Computed values

crystal, system, method, remark, classical capture barrier from the configuration-coordinate curves (electron capture at charge +1) [eV], Marcus capture barrier (electron capture at charge +1) [eV]
bixbyite In2O3, "tin-vacancy pair (Sn_{In}–V_{In}), first In site 6-coordinate by O, mean 2.18 Å, second In site 6-coordinate by O, mean 2.19 Å, spin-only moments 1 μB (charge +1) and 0 μB (charge 0)", HISS, "one charge is never the lowest (negative U); such barriers missed their lab check, and real ones can be far lower", 0.03, 0.03